Computed values

- amorphous SiO$_2$ surface model (OH coverage = 4.1 nm⁻²), band of the bend of OH bonded to Si (the 3rd highest in wavenumber of 4 such; one mode per cell) at the reacting site after the step O-H* + O-MoCl4* → (O)2MoCl3* + HCl (earlier: MoCl5 binds at O-H and loses Cl as HCl), A$_{cell}$ = 1.5 nm²: r²SCAN+rVV10 (remark: such values missed their lab check in r2SCAN+rVV10; one small patch, and a learned potential made the glass; the product may have lower forms) harmonic wavenumber 867 cm-1
- H-covered Si(001)-2×1, band of the bend of SiH bonded to two Si (the higher in wavenumber of 2 such; one mode per cell) at the reacting site after the step H* + H* → H2(g) (with both atoms from the first of two neighbouring top atoms that aren't dimerised (SiH-H and SiH-H); each site atom also has an outer H), 2.4 nm² cell: rev-vdW-DF2 (remark: the product may have lower forms) harmonic wavenumber 628 cm-1